| Formula | Symmetry | System | Functional | Remark | Result |
|---|---|---|---|---|---|
| Ta2VSi2 | P4/mbm | - | PET-OMAD-S (machine-learned potential) | - | C44 135.8 GPa; Poisson's ratio (Voigt–Reuss–Hill average) 0.273; longitudinal acoustic velocity (polycrystalline average) 5.677 km/s; polycrystalline transverse sound velocity 3.172 km/s; elastic Debye temperature θ_D 429.7 K |
| MnNi₃Ga₂ | P-3m1 | - | PBEsol | without LO-TO splitting | highest optical phonon frequency at Γ 261 1/cm |
| GaAl₃N₂Sb₂ | P3m1 | - | r2SCAN+SOC | - | heat of formation -0.28 eV atom⁻¹ |
| Ni₂P | I4/mcm | at 8 GPa | PBEsol | without LO-TO splitting | highest optical phonon frequency at Γ 451 1/cm |